PBEsol+DMFT gives alpha-vanadium(V) oxide in No. 59 ([010]–[001] shear strain: +2.25%) a maximum long-time d-shell magnetic moment in the paramagnetic phase of 0.036 μB and a max. instantaneous d moment of 1.462 μB.
PBEsol+DMFT predicts that Co3 Pt2 in No. 164 (biaxially strained by -0.75% in the (0001) plane) has a maximum long-time d-shell magnetic moment in the paramagnetic phase of 1.209 μB, a max. instantaneous d moment of 1.764 μB and a ratio of the quasiparticle effective mass to the band mass of 2.457.
PBEsol+DMFT predicts that Ir1 Mo2 O6 in No. 164 (P = 10 GPa) (remark: not the ground state) has a maximum long-time d-shell magnetic moment in the paramagnetic phase of 1.834 μB and a max. instantaneous d moment of 2.170 μB.
PBEsol+DMFT predicts that Cd2 Mn1 in No. 123 (remark: not the ground state) has a maximum long-time d-shell magnetic moment in the paramagnetic phase of 3.364 μB and a max. instantaneous d moment of 3.501 μB.
PBEsol+DMFT predicts that Mo1 Os3 in No. 59 has a maximum long-time d-shell magnetic moment in the paramagnetic phase of 0.083 μB, a max. instantaneous d moment of 1.743 μB and a ratio of the quasiparticle effective mass to the band mass of 1.019.
PBEsol+DMFT predicts that Co1 Fe3 Pt2 in No. 10 (under biaxial strain of -3.6% in the (010) plane, other dimensions fixed) has a maximum long-time d-shell magnetic moment in the paramagnetic phase of 2.125 μB and a max. instantaneous d moment of 2.533 μB.
PBEsol+DMFT predicts that Ni1 Pt3 in No. 129 has a maximum long-time d-shell magnetic moment in the paramagnetic phase of 0.358 μB, a max. instantaneous d moment of 1.042 μB and a ratio of the quasiparticle effective mass to the band mass of 1.369.
PBEsol+DMFT predicts that Al2 Pt1 Ru1 in No. 123 has a maximum long-time d-shell magnetic moment in the paramagnetic phase of 0.023 μB, a max. instantaneous d moment of 1.361 μB and a ratio of the quasiparticle effective mass to the band mass of 1.061.
PBEsol+DMFT gives Mn3CuAl4 in Pmmm (+2.4% biaxial strain in the (001) plane) a maximum long-time d-shell magnetic moment in the paramagnetic phase of 2.139 μB and a max. instantaneous d moment of 2.667 μB.
PBEsol+DMFT predicts that Co2 Fe5 Ni1 in No. 123 has a maximum long-time d-shell magnetic moment in the paramagnetic phase of 2.194 μB and a max. instantaneous d moment of 2.550 μB.
PBEsol+DMFT gives Ni2P (dinickel phosphide) in No. 140 a maximum long-time d-shell magnetic moment in the paramagnetic phase of 0.062 μB, a max. instantaneous d moment of 0.981 μB and a ratio of the quasiparticle effective mass to the band mass of 1.265.
PBEsol+DMFT predicts that Co2 Fe1 Ni2 Pt1 in No. 99 has a maximum long-time d-shell magnetic moment in the paramagnetic phase of 2.361 μB and a max. instantaneous d moment of 2.678 μB.
PBEsol+DMFT gives V3Mn2ReCo3Pt3 in P-1 (-0.75% biaxial strain in the (100) plane) a maximum long-time d-shell magnetic moment in the paramagnetic phase of 1.755 μB, a max. instantaneous d moment of 2.584 μB and a ratio of the quasiparticle effective mass to the band mass of 2.679.
PBEsol+DMFT predicts that Mn6CN2 in P-31m (at 15 GPa) has a maximum long-time d-shell magnetic moment in the paramagnetic phase of 1.117 μB, a max. instantaneous d moment of 2.267 μB and a ratio of the quasiparticle effective mass to the band mass of 2.508.
PBEsol+DMFT gives Mn1 Ni7 in No. 139 a maximum long-time d-shell magnetic moment in the paramagnetic phase of 3.394 μB and a max. instantaneous d moment of 3.587 μB.
PBEsol+DMFT predicts that Fe13 Ge3 in No. 221 (biaxially strained by +1.5% in the (001) plane) has a maximum long-time d-shell magnetic moment in the paramagnetic phase of 2.303 μB and a max. instantaneous d moment of 2.569 μB.
PBEsol+DMFT gives Co1 Mg1 Sn1 in No. 129 a maximum long-time d-shell magnetic moment in the paramagnetic phase of 0.255 μB, a max. instantaneous d moment of 1.371 μB and a ratio of the quasiparticle effective mass to the band mass of 1.423.
PBEsol+DMFT predicts that SrCoZnGa2 in P4/mmm has a maximum long-time d-shell magnetic moment in the paramagnetic phase of 0.178 μB, a max. instantaneous d moment of 1.348 μB and a ratio of the quasiparticle effective mass to the band mass of 1.170.
PBEsol+DMFT gives Co1 Mn1 Pt1 Sn1 in No. 216 a maximum long-time d-shell magnetic moment in the paramagnetic phase of 3.813 μB and a max. instantaneous d moment of 3.916 μB.
PBEsol+DMFT gives Cd3 V1 in No. 221 (-1.5% uniaxial strain parallel to [110]) (remark: not the ground state) a maximum long-time d-shell magnetic moment in the paramagnetic phase of 3.851 μB and a max. instantaneous d moment of 3.997 μB.
PBEsol+DMFT predicts that CsCl-type cobalt monosilicide in No. 221 (+1% uniaxial strain parallel to [111]) has a maximum long-time d-shell magnetic moment in the paramagnetic phase of 0.253 μB, a max. instantaneous d moment of 1.311 μB and a ratio of the quasiparticle effective mass to the band mass of 1.430.
PBEsol+DMFT gives F6 H1 Pd1 in No. 12 (under biaxial strain of +1.5% in the (001) plane, other dimensions fixed) a maximum long-time d-shell magnetic moment in the paramagnetic phase of 0.594 μB and a max. instantaneous d moment of 1.330 μB.
PBEsol+DMFT predicts that Lu1 Mn1 O1 Te2 in No. 12 has a maximum long-time d-shell magnetic moment in the paramagnetic phase of 4.267 μB and a max. instantaneous d moment of 4.335 μB.
PBEsol+DMFT predicts that Li1 Ni2 in No. 227 has a maximum long-time d-shell magnetic moment in the paramagnetic phase of 0.270 μB, a max. instantaneous d moment of 0.999 μB and a ratio of the quasiparticle effective mass to the band mass of 2.134.
PBEsol+DMFT gives MnAl6 in Cmcm (-2.4% uniaxial strain along [010]) a maximum long-time d-shell magnetic moment in the paramagnetic phase of 0.241 μB, a max. instantaneous d moment of 1.879 μB and a ratio of the quasiparticle effective mass to the band mass of 1.195.
PBEsol+DMFT predicts that As4 Mg1 Ni6 in No. 187 has a maximum long-time d-shell magnetic moment in the paramagnetic phase of 0.055 μB, a max. instantaneous d moment of 1.000 μB and a ratio of the quasiparticle effective mass to the band mass of 1.281.
PBEsol+DMFT gives H4MnO2F2 in C2/m a maximum long-time d-shell magnetic moment in the paramagnetic phase of 4.901 μB and a max. instantaneous d moment of 4.910 μB.
PBEsol+DMFT gives Zn2SbTi3O8 in R-3m (on the lattice of Zn2SbNi3O8) a maximum long-time d-shell magnetic moment in the paramagnetic phase of 0.395 μB, a max. instantaneous d moment of 1.356 μB and a ratio of the quasiparticle effective mass to the band mass of 1.741.
PBEsol+DMFT predicts that N8 Ti3 Y5 in No. 166 has a maximum long-time d-shell magnetic moment in the paramagnetic phase of 0.091 μB, a max. instantaneous d moment of 1.363 μB and a ratio of the quasiparticle effective mass to the band mass of 1.125.
PBEsol+DMFT predicts that TaRhCoZn in F-43m (+3.6% biaxial strain in the (110) plane) has a maximum long-time d-shell magnetic moment in the paramagnetic phase of 0.414 μB, a max. instantaneous d moment of 1.460 μB and a ratio of the quasiparticle effective mass to the band mass of 1.454.
PBEsol+DMFT gives Ir1 Si1 V1 in No. 189 a maximum long-time d-shell magnetic moment in the paramagnetic phase of 1.143 μB, a max. instantaneous d moment of 2.150 μB and a ratio of the quasiparticle effective mass to the band mass of 2.086.
PBEsol+DMFT gives Ni1 V1 in No. 123 (-1% uniaxial strain parallel to [001]) a maximum long-time d-shell magnetic moment in the paramagnetic phase of 0.278 μB, a max. instantaneous d moment of 1.911 μB and a ratio of the quasiparticle effective mass to the band mass of 1.400.